Crystal & Symmetry & experimental value & Theory & Clamped-ion permittivity ε$_∞$ computed with the r2SCAN functional \\
\hline
monoclinic LiSbS$_2$ & C2/c, #15 & - & r²SCAN & 9.33 \\
tetragonal LiInGeS$_4$ & I$\bar{4}$, #82 & - & r²SCAN & 5.19 \\
monoclinic AuOBr & P2$_1$/c, #14 & - & r²SCAN & 9.35 \\
monoclinic RaBiO$_2$Br & C2/m, #12 & - & r²SCAN & 4.10 \\
trigonal ZnGa$_2$TiN$_4$ & P3m1, #156 & - & r²SCAN & 8.05 \\
cubic uranium trioxide (UO$_3$) & Pm$\bar{3}$m, #221 & - & r²SCAN & 5.84 \\
SrCaSi & Pnma & - & r²SCAN & 12.18 \\
RbAgF6 & R-3 & - & r²SCAN & 2.73 \\
RbNaNb2O6 & Amm2 & - & r²SCAN & 4.76 \\
orthorhombic potassium trithiostannate (K$_2$SnS$_3$) & Cmc2$_1$, #36 & - & r²SCAN & 3.94 \\
Li4TiCuP3 & Imm2 & - & r²SCAN & 9.43 \\
rhombohedral barium oxide (BaO) & R3m, #160 & BaO (Fm-3m): electronic permittivity 3.9 (from n squared) & r²SCAN & 3.95 \\